Q: What does DFT (r2SCAN) give for an O atom (bonded to 4 In at 2.13 to 2.35 Å) in amorphous InGaZnO4 (cooled at 270 K/ps) (defect-free, quenched sample 6) (remark: such values missed their lab check; a learned potential made the glass)?
A: The nuclear quadrupole coupling constant C_Q of ¹⁷O is -2.19 MHz and the quadrupolar asymmetry is 0.68.

Q: What does HSE06 on r²SCAN geometries give for an O atom (bonded to 2 In, 1 Ga and 1 Zn; 3.00 Å from the defect) at interstitial H (charge -1; as a hydroxyl; nearest metals Zn at 2.5 Å, Zn at 2.6 Å, Ga at 2.7 Å, In at 2.8 Å and Ga at 3.0 Å) in In-Ga-Zn oxide (amorphous, 2:1:1 metal atomic ratio) (remark: such values missed their lab check; a learned potential made the glass; the structure isn't a minimum in HSE06; metals trap two of the electrons, and in HSE06 such forms are almost never as stable as charge +1; includes a lasting rearrangement of the glass)?
A: The nuclear quadrupole coupling constant C_Q of ¹⁷O is 1.68 MHz.

Task: estimate the LAK on r²SCAN geometries result for an O atom (bonded to 3 In and 1 Zn at 1.99 to 2.28 Å) in In-Ga-Zn oxide (amorphous, 4:2:3 metal atomic ratio) (defect-free quenched configuration #4) (remark: such values missed their lab check; a learned potential made the glass).
Answer: nuclear quadrupole coupling constant C_Q of ¹⁷O 2.09 MHz

Task: estimate the LAK on r²SCAN geometries result for an O atom (bonded to 3 In and 1 Ga; 3.15 Å from the defect) at an O vacancy (charge +2; the missing O was bonded to 2 In and 1 Ga; nearest metals Ga at 1.9 Å, In at 2.2 Å, In at 2.2 Å, In at 3.4 Å and In at 3.8 Å) in In-Ga-Zn oxide (amorphous, 3:1:1 metal atomic ratio) (remark: such values missed their lab check; a learned potential made the glass; includes a lasting rearrangement of the glass).
Answer: nuclear quadrupole coupling constant C_Q of ¹⁷O -3.58 MHz

Q: What does HSE06 on r²SCAN geometries give for an O atom (bonded to 1 Ga and 2 Zn at 1.87 to 1.91 Å) in amorphous In-Ga-Zn oxide (In:Ga:Zn = 1:3:2) (defect-free, quenched sample 5) (remark: such values missed their lab check; a learned potential made the glass)?
A: The nuclear quadrupole coupling constant C_Q of ¹⁷O is 5.06 MHz.

Task: estimate the DFT (r2SCAN) result for an O atom (bonded to 1 Ga and 2 Zn; to 1 Ga and 3 Zn without the defect; 2.97 Å from the defect) at interstitial H (charge +1; as a hydroxyl; nearest metals Zn at 2.5 Å, Zn at 2.7 Å, In at 2.7 Å, Zn at 2.7 Å and Ga at 2.8 Å) in amorphous In-Ga-Zn oxide (In:Ga:Zn = 1:3:6) (remark: such values missed their lab check; a learned potential made the glass; includes a lasting rearrangement of the glass).
Answer: nuclear quadrupole coupling constant C_Q of ¹⁷O 3.82 MHz and quadrupolar asymmetry 0.81

Q: What does LAK on r²SCAN geometries give for an O atom (bonded to 3 Ga; 2.67 Å from the defect) at an O vacancy holding one H (charge -1; as H on metal; the missing O was bonded to 3 Ga; nearest metals Ga at 1.7 Å, Ga at 1.9 Å, Ga at 2.2 Å, Ga at 2.7 Å and Ga at 3.2 Å) in glassy Ga2O3 (remark: such values missed their lab check; a learned potential made the glass; metals trap two of the electrons, and in HSE06 such forms are almost never as stable as charge +1)?
A: The nuclear quadrupole coupling constant C_Q of ¹⁷O is 3.78 MHz.